Calculated properties

At the HSE06 level, CsKNaAu₃Bi₂ (R3m, #160) shows an energy of formation of -0.4 eV per atom.